Simulation summary

Task: estimate the rev-vdW-DF2 result for EtI adsorbed on TiN(111), with a full layer of O in the places of the next N, and H on one O in three (1.08 intact molecules per nm²) (remark: not checked against measurements; an idealized termination).
Answer: ΔE_ads (negative means binding) -0.52 eV

Task: estimate the ωB97M-V/SMD//B3LYP-D4 result for peracetic acid oxidation of the Ge-H bond of the germanium model cluster GeH(GeH₃)F-H in water (3 extra explicit H2O, [etchant] = 1 M, multistep oxidation pathway) (remark: this method missed its lab check; probably too high, as this functional overestimates saddles with a long O-O bond).
Answer: electronic energy of the second transition state relative to the separated reactants (Ge-O forms, H-O forms, Ge-H breaks and O-O breaks) 84.7 kJ/mol

Q: What does transition-state theory on PBEsol with r²SCAN+rVV10's prefactor give for a single Co adatom on a single pseudomorphic layer of Mo on Ta(110) (remark: not checked against measurements; the added element's arrangement is assumed)?
A: The rate constant k_hop(25 °C) per path, easiest direction is 6700 s⁻¹, the rate constant k_hop(100 °C) per path, easiest direction is 330000 s⁻¹, the rate constant k_hop(250 °C) per path, easiest direction is 2.7e+07 s⁻¹ and the rate constant k_hop(400 °C) per path, easiest direction is 3.1e+08 s⁻¹.

Q: What does transition-state theory on r²SCAN+rVV10 give for the reaction MoO2(acac)2 → MoO(acac)2* + O* (MoO2(acac)2 = bis(acetylacetonato)dioxomolybdenum) at a full inhibitor layer of butanethiol (bound by BuSH → C4H9S* + ½ H2; 5.9 per nm²), less one molecule per cell, on bare Mo(110) slab (1.54 nm² supercell, gas pressure 10 Pa) (remark: not checked against measurements; from a constrained structure, not a true saddle; the inhibitors move aside, over an unknown barrier; the top may be a constrained point on the way into the layer; with estimated vibrations)?
A: The common logarithm of the net per-site reaction rate in s⁻¹ at 150 °C, competition from other reactions ignored is -22.7, the common logarithm of the net per-site reaction rate in s⁻¹ at 250 °C, competition from other reactions ignored is -18.9 and the common logarithm of the net per-site reaction rate in s⁻¹ at 350 °C, competition from other reactions ignored is -16.3.

Q: What does HSE06 ΔSCF on r²SCAN geometries give for a Zn atom (neighbours O at 1.94, 1.97 and 1.98 Å; H at 1.62 Å; nearest metal Ga at 2.91 Å; 1.62 Å from the defect) at interstitial H (charge -1; as H on metal; nearest metals Zn at 1.6 Å, Ga at 1.7 Å, Zn at 3.0 Å, Zn at 3.2 Å and Ga at 3.3 Å) in amorphous InGaZnO4 (remark: not checked against measurements; a learned potential made the glass; usually not the lowest form at this charge; without the cell's charged background, about 0.2 eV higher per unit of positive charge)?
A: The ΔEB(Zn 2p) with respect to the pristine-film Zn average is -0.03 eV.

Task: estimate the a collision-limit estimate on ωB97M-V//PBE0-D3(BJ) result for the gas-phase reaction InHBr2 → InBr2 + H (remark: not checked against measurements).
Answer: log10 of an upper bound on the high-pressure rate constant in s⁻¹ at 200 °C -14.3, log10 of an upper bound on the high-pressure rate constant in s⁻¹ at 300 °C -8.9 and log10 of an upper bound on the high-pressure rate constant in s⁻¹ at 400 °C -5.1

Q: What does r²SCAN+rVV10 give for atomic O adsorbed on GaN(10-10), with one F on each top Ga and one H on each top N (1.01 adsorbates per nm²) (remark: a bond of the surface opens)?
A: The distortion energy of the surface on adsorption is 2.14 eV, the adsorbate-surface interaction energy relative to the deformed fragments is -4.34 eV, the non-local van der Waals contribution to the adsorption energy is -0.10 eV, the adsorption-induced change in zero-point energy is 0.09 eV and the highest adsorbate harmonic frequency is 1053 cm^-1.

Q: What does r²SCAN+rVV10 give for the reaction P-O + HF → P-F + H-O of one molecule with one P-O bond in borophosphosilicate glass (BPSG) with 3 B and 2 P atoms per 14 Si atoms (Si₂₈B₆P₄O₇₅ cell) (at one 1.57 Å bond picked for a low transition state and for a low product, with the attacked P bonded to 4 O, and the leaving O to 1 P and 1 Si at an angle of 151° to the bond, in the product) (remark: the glass is a bond-switching model)?
A: The QTAIM charge of the attacked P center is 3.78 e, the QTAIM charge of the leaving O atom is -1.50 e, the q_Bader(F of the molecule) is -0.81 e and the partial charge (Bader) on the transferred H is 0.69 e.

Q: What does HSE06 on r²SCAN+rVV10 geometries give for oxygen-deficient m-HfO₂, S.G. P21/c, 3.12% of the oxygen sublattice vacant without charge compensation (epitaxially constrained to the polar phase's -2% biaxially strained (111) plane, in its own most stable orientation, Hf₃₂O₆₂ cell) (remark: not checked against measurements; the monoclinic phase is strongly distorted)?
A: The highest occupied electronic level measured from that of the polar Pca2_1 film, with energies lined up at the anions is 0.43 eV and the conduction-band-minimum shift from the polar Pca21 film's value, anion-aligned is 0.28 eV.

Task: estimate the DFT-r2SCAN result for ordered Y-for-Al substitution (1 per 2 Al sites) in AlN in #186 (wurtzite, charge-neutral AlYN₂ supercell, space group P3m1, Y occupying entire (0001) planes, uniaxial tension along [0001], other stress components relaxed).
Answer: smallest yttrium–nitrogen separation at maximum stress between atoms that were neighbours at zero strain 2.17 angstrom, maximum Y–N bond length at peak stress (bonds as defined in the unstrained crystal) 2.79 angstrom, smallest aluminum–nitrogen separation at maximum stress between atoms that were neighbours at zero strain 2.01 angstrom and maximum Al–N bond length at peak stress (bonds as defined in the unstrained crystal) 2.06 angstrom

Q: What does r²SCAN+rVV10 on rescaled rev-vdW-DF2 geometries give for one fluorine atom incorporated on the nickel sublattice of NiSi at 1.6 Å below the Ni/Si-terminated (010) face (off-site relaxation of F, indices for a cell with b < a < c) (remark: the same calculation in rev-vdW-DF2 missed its lab check on pure metals; metastable, as the impurity lies over 1 eV lower away from the site)?
A: The energy to replace nickel with fluorine, using ferromagnetic solid nickel and gas-phase HF minus ½ H₂ as reservoirs is 3.49 eV and the segregation energy relative to the equivalent site 5.0 Å below the surface (negative if this site is favored) is 0.08 eV.

Task: estimate the DFT-r2SCAN result for a complex of an oxygen-site vacancy and magnesium incorporated on the hafnium sublattice (V_O–Mg_Hf) in ordered Hf₀.₅Zr₀.₅O₂ in #7 (ferroelectric orthorhombic phase with alternating (001) planes of Hf and Zr, q = -2, at the O site neighboring 2 Hf at 2.13–2.25 Å and 2 Zr at 2.13–2.26 Å) (remark: such values missed their lab check).
Answer: O 1s initial-state CLS (binding-energy scale, perfect-crystal reference) of one atom at a distance of 3.2 Å from the defect centre -0.62 eV, O 1s initial-state CLS (binding-energy scale, perfect-crystal reference) of one atom at a distance of 3.3 Å from the defect centre -0.11 eV, O 1s initial-state CLS (binding-energy scale, perfect-crystal reference) of one atom at a distance of 3.5 Å from the defect centre -0.25 eV, O 1s initial-state CLS (binding-energy scale, perfect-crystal reference) of one atom at a distance of 3.7 Å from the defect centre -0.19 eV and O 1s initial-state CLS (binding-energy scale, perfect-crystal reference) of one atom at a distance of 4.3 Å from the defect centre -0.34 eV

Q: What does LAK on r²SCAN geometries give for an In atom (bonded to 5 O; 3.86 Å from the defect) at an O vacancy (charge 0; the missing O was bonded to 1 In and 3 Zn; nearest metals In at 1.5 Å, Zn at 1.8 Å, Zn at 1.9 Å, Zn at 2.6 Å and Zn at 3.0 Å) in amorphous multicomponent oxide with In, Ga and Zn cations in a mole ratio of 5:1:6 (remark: such values missed their lab check, which had only other elements; a learned potential made the glass)?
A: The ¹¹⁵In quadrupole coupling C_Q (eQV_zz/h) is 256 MHz.

Q: What does r²SCAN on r²SCAN+rVV10 geometries give for a free-standing (100) film of 8 cation layers cut from tetragonal (P42/nmc) ZrO2 (indexed on a 3.6 × 3.6 × 5.2 Å cell, with 5 H2O taken up on each face per 37 Å² cell) (remark: the same calculation in r2SCAN+rVV10 missed its lab check)?
A: The surface energy per unit area (mean of both faces, relative to the crystal and free H2O at 0 K) is -0.7 J m⁻².

Q: What does ωB97M-V//ωB97X-D3(BJ) give for the gas-phase dissociative ionization e⁻ + Cu(acac)(C2H4) → Cu(acac) + C2H4⁺ + 2 e⁻ (acac: acetylacetonato) (remark: not checked against measurements)?
A: The thermochemical reaction threshold ΔE(0 K) is 11.73 eV.

Task: estimate the LC-ωPBE-D3(BJ)/SMD//B3LYP-D4 result for Si-N bond scission by aqueous HF in Si(NH₂)F₂-NH₂ (a model cluster for Si3N4) (3 additional explicit water molecules, 1 M etchant, associative mechanism) (remark: this method missed its lab check).
Answer: Gibbs energy change ΔG for forming the prereaction complex from the separated reactants at 25 °C 28.2 kJ mol⁻¹, G_rel of the Si–O bond-forming, H-transfer transition state TS1 (25 °C, zero at separated reactants) 40.1 kJ mol⁻¹, G_rel of the 1st intermediate (adduct, T = 25 °C, referenced to separated reactants) 8.7 kJ mol⁻¹, G(TS2, 2 H transfers) − G(separated reactants) at 25 °C 15.1 kJ mol⁻¹, G_rel of intermediate 2 (adduct, 25 °C, reference: reactants at infinite separation) -27.5 kJ mol⁻¹ and ΔG‡ of TS3 (step with 2 H transfers) with respect to the separated reactants at 25 °C -21.1 kJ mol⁻¹